Computed values

- am-InGaZnO$_{4}$, Ga atom (bonded to 4 O; 3.55 Å from the defect) at an O vacancy holding one H (charge +1; as H on metal; the missing O was bonded to 2 In and 2 Zn; nearest metals In at 2.0 Å, Zn at 2.2 Å, Zn at 2.2 Å, In at 2.6 Å and Zn at 3.2 Å): DFT-r2SCAN (remark: not checked against measurements; a learned potential made the glass; without the cell's charged background, about 0.2 eV higher per unit of positive charge; with the core hole its sign may differ) initial-state Ga 1s core-level binding energy shift relative to the Ga average in the defect-free film 0.06 eV, initial-state Ga 1s core-level binding energy shift relative to the same atom in the defect-free structure 0.12 eV